Computed values

## Q³ α-cristobalite SiO2(101) surface (4.9 SiOH nm⁻²), band of the Si-O stretch of OH bonded to Si (mixed with the bend of OH bonded to Si; the lower in wavenumber of 2 such; one mode per cell) at the reacting site after the step O-H* + MoCl5 → O-MoCl4* + HCl, cell covering 1.6 square nanometres
rev-vdW-DF2 results
remark: such values missed their lab check in r2SCAN+rVV10; the product may have lower forms
harm. freq.: 892 1/cm